DFT results

| formula | symmetry | case | functional | remark | direction-averaged hole mass m_h (harmonic mean) [m_0] |
|---|---|---|---|---|---|
| Sb4Ta2O11 | P-1 | +3% biaxial strain in the (001) plane | AK13 | - | 2.417 |
| Rb3TcO4 | I-42m, No. 121 | [100] axis strained uniaxially by -2% | DFT (r2SCAN) | doubtful | 6.037 |
| Ag2CuAsO4 | P1, No. 1 | - | DFT (r2SCAN) | doubtful: the gap is so narrow that the bands may be inverted | 2.821 |
| C6H6N2O4Se | Cc, No. 9 | - | r²SCAN+D4 | - | 2.679 |
| MgHg2Be2Te5 | R3m | - | DFT (r2SCAN) | - | 0.272 |
| PbCd6Te7 | R3m, No. 160 | - | DFT (PBEsol) | - | 0.297 |
| C6H20Cl2N2O10 | C2/c, No. 15 | at 3 GPa | rVV10 | doubtful | 7.787 |
| Li6PO5I | F-43m | +2% biaxial strain in the (001) plane | DFT (LDA) | doubtful | 2.846 |